First-principles data

| Crystal | Case | Method | Remark | Fermi level, counted upwards from the conduction band minimum, at which the ion takes two electrons and parts into a neutral O vacancy and a distant ion (charge +1) [eV] |
|---|---|---|---|---|
| F-doped amorphous In-Zn-O (one F_O, In:Zn = 2:1) | on a fourfold-coordinated O site with In (2.11, 2.14, 2.16 Å) and Zn (2.39 Å) neighbors in the pristine host | DD-PBE0 | a learned potential made the glass; not checked against measurements; one site in one model | 1.09 |
| F-doped amorphous In-Ga-O (one F_O, In:Ga = 3:1) | O site originally coordinated by Ga (1.95 Å) and three In (2.14, 2.26 and 2.45 Å) | DFT (r2SCAN) | a learned potential made the glass; not checked against measurements; one site in one model; includes a lasting rearrangement of the glass | 1.11 |